Cu2OsTi2 in I4/mmm, No. 139 by PBE -> density 9.80 g/cm³, energy above competing phases 2 meV/atom, cohesive energy 5.56 eV/atom, states at Fermi level 0.61 per eV per atom
CoSrSi2O6 in C2/c, No. 15 by r2SCAN+U -> volume 12 Å³/atom
β-AlNaO2 by HSE06 -> theoretical band gap 5.7 eV
VCr2F6 in P4_2/mnm, No. 136 by r2SCAN+U+rVV10 -> volume 13 Å³/atom